| compound | symmetry | system | method | remark | result |
|---|---|---|---|---|---|
| interstitial F at the metastable form of the coincidence interface of RuAl(110) with O-terminated α-quartz SiO2(0001) | - | solute coverage 1 atom per 1.26 nm², 10:6 coincidence cell, 0° rotation, SiO2 strained 1.1% and -1% | DFT-PBEsol | the same calculation in r2SCAN missed its lab check; an idealized interface, with no sites tried inside the SiO2; the partner has distorted; the clean interface may be only metastable; the interface was relaxed in a higher electronic state; the conductor would break within itself first; the fracture surfaces are metastable; the bare oxygen-rich face may have a lower form | Rice-Wang change in the work of separation per solute atom (negative if embrittling) (solute on the RuAl fracture surface) -0.77 eV |
| gas-phase reaction cyclo[C(CH3)(SiH3)CHCHCHCH] → cyclo[C(CH2)CHCHCHCH] + SiH4 | - | - | r²SCAN+rVV10//PBE0-D3(BJ) | the same calculation in ωB97M-V missed its lab check on main-group barriers | activation enthalpy at 298 K (one step) 275.6 kJ/mol |
| rutile tin dioxide | - | oxygen-site nitrogen complexed with interstitial hydrogen (N_O–H_i), global-minimum configuration found for each charge state | DD-r²SCAN | not checked against measurements | lowest principal value of the elastic dipole (positive if it expands the crystal) (charge 0) 3.2 eV; middle principal value of the elastic dipole (positive if it expands the crystal) (charge 0) 4.4 eV; highest principal value of the elastic dipole (positive if it expands the crystal) (charge 0) 7.2 eV |
| cubic cobalt monosilicide (CoSi) | P2_13 | cobalt–silicon divacancy | RPBE | the same calculation in r2SCAN missed its lab check on diffusion in compounds; a lower path may exist | migration barrier 1.26 eV; activation energy of diffusion, formation plus migration (stoichiometric crystal at 300 °C) 3.71 eV |
| gas-phase reaction Zr(CH2Ph)Cl3 → ZrCl3 + CH2Ph | - | - | CCSD(T)//PBE0-D3(BJ) | not checked against measurements | bond dissociation enthalpy at 298 K 266.7 kJ/mol |
| surface-bound I2 on silicon-terminated tetragonal WSi2(112) | - | - | RPBE//rev-vdW-DF2 | the same calculation in rev-vdW-DF2 missed its lab check; some starts fell apart, so it may be short-lived | adsorption energy (negative if bound) -0.77 eV; formation energy (against HI(g) and H2(g)) -0.70 eV |
| a 6-atom W cluster on bare ZrN(100) | - | unreacted with the surface | RPBE | the same calculation in r2SCAN+rVV10 missed its lab check; the program warned about an electronic state | energy of the heaped or upright form less the flat-lying form -1.30 eV |
| monoclinic (P21/c) HfO2 where Al and Y occupy 6.25% and 6.25% of the cation sites and compensating vacancies occupy 3.12% of the O sites | - | zero external stress, random alloy modelled by one Hf28Al2Y2O62 SQS | HSE06 on r²SCAN+rVV10 geometries | not checked against measurements; the polar phase is strongly distorted | energy relative to the polar Pca21 phase -59.1 meV per formula unit |
| subsurface interstitial Cl under the Si-terminated CoSi2(111) surface | - | 2.0 Cl atoms/nm², most stable site 2.58 to 5.16 Å deep | r²SCAN+rVV10 on rescaled rev-vdW-DF2 geometries | the same calculation in rev-vdW-DF2 missed its lab check on pure metals; the thin clean slab is slightly more stable with its upper planes slid; a whole plane shifted sideways, so it may depend on the slab's size | absorption energy (Cl taken from gaseous HCl minus ½ H2, negative if exothermic) 5.43 eV; energy relative to Cl on the surface 6.43 eV |
| gas-phase dissociative ionization e⁻ + SbHMe → SbH⁺ + CH3 + 2 e⁻ | - | - | B2GP-PLYP-D3(BJ)//ωB97X-D3(BJ) | not checked against measurements | thermochemical threshold energy at 0 K 10.73 eV |
| O_i in a-InGaZnO4 (quench rate 3 K/ps) | - | site forming a peroxide in charge state 0, one O bonded to two Ga (1.93 and 1.94 Å), the other to In (2.25 Å) and Zn (2.38 Å) | DFT-HSE06 | a learned potential made the glass; not checked against measurements, and a related check on crystals missed; one site in one model | transition level above valence band (0/-2) 1.75 eV |
| three-step thermal ALD of MoSi2 with Mo(C6H6)2, SiCl4 and H2 pulses, in that order, on Si-terminated tetragonal MoSi2(112) | - | doses: 10 Pa for 2 s then 100 Pa for 10 s then 100 Pa for 10 s, with 5 s purges | a mean-field microkinetic model on RPBE//rev-vdW-DF2 (worse than guessing on published processes) | this model missed its lab check; the model has no sink for the precursor's carbon, so any that stays limits growth; no growth of MoSi2; that may be false, as this functional puts deposition too far uphill | net Mo growth per cycle (400 °C) 0.00 atoms/nm²; net Si growth per cycle (400 °C) 0.00 atoms/nm² |
| diamond cubic Si | Fd-3m | Cr on Si's site, charge -1, spin 3/2, about C3v symmetry, nucleus: Si with 4 Si at 2.32 to 2.36 Å, 3.8 Å from the atom with the most spin, mean of 3 alike | DFT-HSE06 | the isotropic part lacks core polarization | isotropic ²⁹Si hyperfine coupling a -2.87 MHz; axial ²⁹Si hyperfine coupling b (A∥ = a + 2b) 0.25 MHz |
| antimony substituting for a threefold-coordinated silicon atom bonded to three nitrogen atoms close to the interface of SiO2 on Si3N4 | - | distance from interface 1 into the amorphous Si3N4: 6.8 Å | TASK | one site in one model; one charge is only metastable; the glass itself may hold the carrier; the same calculation in HSE06 missed its lab check | transition level above valence band of amorphous Si3N4 (+1/0) -0.32 eV |
| bcc Mo(110) / 4 atomic planes of bcc Ta(110) / fcc Cu(111) junction | - | stack listed bottom to top, 7:7:9 surface unit cells, maximum strain 3.9%, twist between close-packed rows of successive crystals 0° then 6° | DFT-r2SCAN | an idealized interface | net Bader charge per area of the lower Mo -2.2 e/nm²; net Bader charge per area of the Ta 6.1 e/nm²; net Bader charge per area of the upper Cu -3.9 e/nm² |
| an isolated pair of neutral Ne and Sn atoms | - | lowest electronic state found, head-on collision, by centre-of-mass energy | scalar-relativistic MP2 | not checked against measurements | distance of closest approach (at 1 eV) 2.066 Å; distance of closest approach (at 3 eV) 1.777 Å; distance of closest approach (at 10 eV) 1.480 Å; distance of closest approach (at 30 eV) 1.233 Å; distance of closest approach (at 100 eV) 0.975 Å; distance of closest approach (at 300 eV) 0.726 Å |
| scission of SiOH* into OH* and Si* on an Si-terminated Mo3Si(110) surface | - | - | harmonic transition-state theory on RPBE//rev-vdW-DF2 | - | log10 of the forward rate constant in s⁻¹ (200 °C) 6.5; log10 of the forward rate constant in s⁻¹ (300 °C) 7.5; log10 of the forward rate constant in s⁻¹ (400 °C) 8.3; log10 of the backward rate constant in s⁻¹ (300 °C, per site at unit coverages) 7.9 |
| monolayer of PtS2 stacked on an identically oriented HfS2 monolayer in the AbC BcA arrangement | - | anion positions in capital letters, lowest plane first, strained to remove the lattice mismatch | optB86b-vdW | not checked against measurements; sensitive to the choice of valence shells | energy relative to AbC AbC stacking 27.76 meV per unit cell; interlayer spacing between the facing atomic planes 3.032 Å |
| P segregant at the Ti-terminated Ir(111)/TiN(111) coincidence interface | - | most open Ir site substituted (one solute per 1.02 nm²), 16:13 commensurate cells, misorientation 13.9°, TiN strains 0.8% and 0.8% | DFT-r2SCAN | not checked against measurements; an idealized interface, with no sites tried inside the TiN | segregation energy from a substitutional site in bulk Ir (negative if bound) -0.39 eV |
| tetragonal titanium trialuminide (TiAl3) | I4/mmm | vacancy-mediated migration of zirconium, occupying the Al lattice site, associated with a missing Al atom | PBEsol on r²SCAN geometries | the same calculation in r2SCAN missed its lab check; an upper bound | activation energy of diffusion at a fixed vacancy concentration 1.00 eV |
| surface of dried amorphous SiO2, with exposed Si atoms under strain and 1.4 free OH per square nanometre | - | Cl atom (bonded to Zr; one of 4 alike) of intact adsorbed ZrCl4, coverage = 0.69/nm2 | PBEsol ΔSCF on r²SCAN+rVV10 geometries | not checked against measurements; one small patch, and a learned potential made the glass; the surface is metastable, as it has a lower form; at best metastable, as a reacted form is lower | core-level Cl 2p3/2 binding-energy shift (relative to Cl bonded to Zr in gaseous ZrCl4) -1.33 eV |
| the gas-phase dissociation Fe(CO)3(NMe3)⁺ → Fe(CO)3⁺ + NMe3 | - | - | ωB97M-V//ωB97X-D3(BJ) | not checked against measurements; far from the other functionals; a ground state's spin is unsure | dissociation energy at 0 K 2.04 eV |
| gaseous TaMeCl4 | - | name: tetrachloro(methyl)tantalum | ωB97X-D3(BJ) | - | Hirshfeld charge on the Ta atom 0.63 e; Hirshfeld charge on the methyl ligand -0.09 e; least positive Hirshfeld charge on one Cl atom -0.15 e; most positive Hirshfeld charge on one Cl atom -0.12 e |
| rhombohedral InGaZnO4 (R3m) with Lu substituting for 25% of the Zn (3.1×10²¹ dopants per cm³) | - | ordered uncharged dopants in a crystal with separate gallium and zinc layers, r2SCAN-optimized lattice of the undoped material, spin-orbit effects ignored | LAK on r²SCAN geometries | the same calculation in HSE06 missed its lab check | theoretical change in the band gap (undoped host with as many electrons in jellium) 0.034 eV; rise of the absorption edge (undoped host with as many electrons in jellium) 2.003 eV; optical effective mass (undoped host with as many electrons in jellium) 0.644 m_e; unscreened plasma energy (undoped host with as many electrons in jellium) 2.56 eV |
| the gas-phase dissociative ionization e⁻ + NEtMe → MeN=CH2⁺ + CH3 + 2 e⁻ | - | parent molecule: ethylmethylaminyl radical | ωB97M-V//ωB97X-D3(BJ) | not checked against measurements | thermochemical threshold energy at 0 K 10.02 eV |
| net ALD reaction MoF5(g) + 5/2 H2O(g) → Mo(s) + 5 HF(g) + 5/4 O2(g) | - | - | r²SCAN+rVV10//rev-vdW-DF2 | this method missed its lab check, putting depositions too far uphill | electronic reaction energy 7.06 eV; reaction free energy with each gas at 1 bar (200 °C) 5.34 eV; reaction free energy with each gas at 1 bar (300 °C) 5.01 eV; reaction free energy with each gas at 1 bar (400 °C) 4.68 eV |
| gas-phase reaction Fe(nacnac)2 → Fe(nacnac) + nacnac | - | nacnac: N,N'-dimethyl-2,4-pentanediiminato | a collision-limit estimate on ωB97M(2)//PBE0-D3(BJ) | not checked against measurements; a ground state's spin is unsure | log10 of an upper bound on the high-pressure rate constant in s⁻¹ (200 °C) -27.1; log10 of an upper bound on the high-pressure rate constant in s⁻¹ (300 °C) -18.7; log10 of an upper bound on the high-pressure rate constant in s⁻¹ (400 °C) -12.7 |
| planar-constrained hexagonal h-Al0.67Sc0.33N with 16.7% of the cations replaced by Gd | - | zero external stress, random alloy modelled by one Al24Sc16Gd8N48 SQS | HSE06 on r²SCAN+rVV10 geometries | not checked against measurements | energy relative to the wurtzite phase 109.8 meV per formula unit |
| amorphous Al2O3 with 7.2 OH per nm² | - | C atom (in C3H9Si; bonded to 3 H and Si; one of 3 alike) of reacted SiMe3Cl (split into C3H9Si (on O) and Cl (with no bond to the surface)), coverage 0.90 per nm² | PBEsol ΔSCF on r²SCAN+rVV10 geometries | its lab check passed, but had no case like this; one small patch, and a learned potential made the glass; the surface is metastable, as it has a lower form; other products may be lower | core-level C 1s binding energy (from the vacuum level of the adsorbate-free surface, calibrated to one measured line) 289.17 eV |
| fivefold site of GaF3(01-12) | - | ligand transfer F* + TiCl4 → Cl* + TiFCl3, which hands Cl to a top Ga atom (originally bonded to 5 F), lateral cell area of 2.01 nm² | r²SCAN+rVV10 | the ligand ends on another atom | zero-point correction to the reaction energy (from the separated reactants to the separated products) 0.00 eV |
| loss of one Cl atom from adsorbed BHCl2 to the Co(0001) surface, leaving BHCl* and Cl* | - | - | harmonic transition-state theory on r²SCAN+rVV10//rev-vdW-DF2 | the same calculation in rev-vdW-DF2 missed its lab check on barriers | log10 of the forward rate constant in s⁻¹ (200 °C) 11.9; log10 of the forward rate constant in s⁻¹ (300 °C) 12.1; log10 of the forward rate constant in s⁻¹ (400 °C) 12.2; log10 of the backward rate constant in s⁻¹ (300 °C, per site at unit coverages) 7.0; log10 of the reaction probability per collision from the gas (300 °C) 0.0 |
| cubic copper (Cu) | Fm-3m | Ga_Cu at the ISF on the (111) plane | PBEsol on r²SCAN geometries | not checked against measurements | segregation energy (on the site nearest the fault plane, negative if bound) -0.068 eV |